Computed values

Bi₂S₆O₂₁(001) surface in P-1 by r²SCAN+rVV10 => surface energy 0.22 J/m²
NiCuLa₂O₅(101) surface in C2/c by r²SCAN+U => surface energy 1.01 J/m²
HfTi4Mn2 in R-3m, (10-17) surface by r2SCAN => surface energy 1.86 J/m²
Cs12TiPb5Sn3S4 in P1, (001) surface by r²SCAN+rVV10 (remark: may be polar) => surface energy 0.24 J/m²
D03 WTa₃(110) surface by r2SCAN => surface energy 2.79 J/m²
Y₃CaK₃Te₇(0001) surface in R3m by r²SCAN+rVV10 (remark: may be polar) => surface energy 0.53 J/m²
IrMn₂₂B₆(100) surface in Fm-3m by r2SCAN => surface energy 2.37 J/m²
SrCaFeNbO6 in C2/c, (11-1) surface by r2SCAN (remark: may be polar) => surface energy 1.23 J/m²